First-principles data

According to DFT (LDA), the neutral molybdenum vacancy (V_Mo) (next to 6 Mo and 2 W) in WMo8 (I4/mmm, #139) (calculated in a cell of 27 atoms) (remark: doubtful) has a density of states within about 0.4 eV of the Fermi level of 0.696 states/eV per atom. At the DFT (LDA) level, neutral antisite magnesium on the platinum sublattice (Mg_Pt) (next to 4 Mo and 8 Pt) in MgMoPt6 (P4/mmm, #123) (calculated in a cell of 32 atoms) shows a density of states within about 0.4 eV of the Fermi level of 0.600 states/eV per atom. At the DFT (r2SCAN) level, Nb5Au2 (I4/mmm, #139) shows a density of states within about 0.4 eV of the Fermi level of 0.876 states/eV per atom. At the hybrid DFT (HSE06) level, W3CoB3 (Cmcm, #63) shows a density of states within about 0.4 eV of the Fermi level of 0.310 states/eV per atom. At the DFT (r2SCAN) level, a neutral H interstitial in Ba3Ga2 (P4/mbm) (40-atom cell) shows a density of states within about 0.4 eV of the Fermi level of 1.070 states/eV per atom. At the HISS level, the neutral germanium vacancy (V_Ge) (next to 4 Ni, 1 Pd and 4 Rh) in RhPdNi2Ge2 (P4mm, #99) (calculated in a cell of 24 atoms) shows a density of states within about 0.4 eV of the Fermi level of 0.411 states/eV per atom. At the hybrid DFT (HSE06) level, MoRu3 (P6_3/mmc, #194) shows a density of states within about 0.4 eV of the Fermi level of 0.783 states/eV per atom, a shear modulus (Hill average) of 191.4 GPa, a Young's modulus (Hill average) of 484.0 GPa, an elastic constant C11 of 584.1 GPa, an elastic constant C12 of 228.6 GPa and an elastic constant C13 of 198.6 GPa. According to r2SCAN+SOC, the neutral hafnium vacancy (V_Hf) in Hf2Zr3N5 (I4/mmm, #139) (calculated in a cell of 50 atoms) has a density of states within about 0.4 eV of the Fermi level of 0.259 states/eV per atom. At the DFT-PBEsol level, Ag substituting for Hf in rock-salt HfC (Fm-3m) (1 in 16) shows a density of states within about 0.4 eV of the Fermi level of 0.206 states/eV per atom. According to HLE17, Fe2GaAl (Fm-3m, #225) has a density of states within about 0.4 eV of the Fermi level of 1.153 states/eV per atom, a spin polarisation near the Fermi level of -72.51 % and a largest spin moment on one atom of 2.058 μB. At the HISS level, Ga3N2As (P3m1, #156) shows a density of states within about 0.4 eV of the Fermi level of 0.049 states/eV per atom. At the rMS-RPBEl level, indium incorporated on the gallium sublattice (In_Ga) in Ca5GaGe2 (I4/mcm, #140) (substituted fraction x = 1/4) (remark: doubtful: the average over energy may be far from the value at the Fermi level itself, and can even change the other way) shows a density of states within about 0.4 eV of the Fermi level of 0.591 states/eV per atom. At the HSEsol level, Pd6Au2Ag (C2/m, #12) shows a density of states within about 0.4 eV of the Fermi level of 0.727 states/eV per atom. According to SOGGA, gold incorporated on the magnesium sublattice (Au_Mg) (14-fold site) in Mg3Ag4Al (I4/mmm, #139) (x_Au = 3.7%) has a density of states within about 0.4 eV of the Fermi level of 0.233 states/eV per atom. At the DFT (LDA) level, IrCo2Ag (R-3m, #166) shows a density of states within about 0.4 eV of the Fermi level of 1.008 states/eV per atom, a spin polarisation near the Fermi level of -37.24 % and a largest spin moment on one atom of 1.674 μB. According to hybrid DFT (HSE06), indium incorporated on the germanium sublattice (In_Ge) in Mn3Ge (P6_3/mmc, #194) (x_In = 16.7%) has a density of states within about 0.4 eV of the Fermi level of 0.502 states/eV per atom, a spin polarisation near the Fermi level of -54.06 %, a net spin moment of the cell of 75.67 μB and a largest spin moment on one atom of 4.282 μB. According to DFT-PBEsol, the neutral nitrogen vacancy (V_N) (site 6 of 7) in Ga2Al6N7P (P3m1, #156) (calculated in a cell of 48 atoms) has a density of states within about 0.4 eV of the Fermi level of 0.124 states/eV per atom. At the rVV10 level, Ti2SnS4Te2 (Cm, #8) shows a density of states within about 0.4 eV of the Fermi level of 0.344 states/eV per atom, a shear modulus (Hill average) of 16.59 GPa, a Young's modulus (Hill average) of 42.02 GPa, a highest zone-centre vibration of the computed cell of 336.5 cm⁻¹, an energy of mixing from Ti3S4Te2 and Sn3S4Te2 in the C2/m structure of 46.20 meV/atom and a Poisson's ratio (Hill average) of 0.267. At the r2SCAN+SOC level, neutral antisite tantalum on the tungsten sublattice (Ta_W) (site 1 of 2) in Ta3W2N5 (Amm2, #38) (calculated in a cell of 50 atoms) shows a density of states within about 0.4 eV of the Fermi level of 0.309 states/eV per atom. At the DFT (r2SCAN) level, tungsten incorporated on the tin sublattice (W_Sn) in paolovite (Pd2Sn) (substituted fraction x = 1/8) shows a density of states within about 0.4 eV of the Fermi level of 0.459 states/eV per atom. According to hybrid DFT (HSE06), VZnCd2Ga3 (C2/m, #12) has a density of states within about 0.4 eV of the Fermi level of 0.287 states/eV per atom, a shear modulus (Hill average) of 47.07 GPa, a Young's modulus (Hill average) of 119.8 GPa, a highest zone-centre vibration of the computed cell of 254.7 cm⁻¹, a Poisson's ratio (Hill average) of 0.273 and a longitudinal speed of sound in a polycrystal of 4.544 km/s. According to DFT (r2SCAN), Fe substituting for Ir in RuIr3 (Pm-3m) (1 in 24) has a density of states within about 0.4 eV of the Fermi level of 0.854 states/eV per atom, a spin polarisation near the Fermi level of -0.90 % and a largest spin moment on one atom of 3.158 μB. At the hybrid DFT (HSE06) level, magnesium incorporated on the zinc sublattice (Mg_Zn) in Y4Au3Zn (P4/mmm, #123) (substituted fraction x = 1/4) shows a density of states within about 0.4 eV of the Fermi level of 0.493 states/eV per atom. At the DFT-PBEsol level, Ag3Cu4 (R3, #146) shows a density of states within about 0.4 eV of the Fermi level of 0.288 states/eV per atom.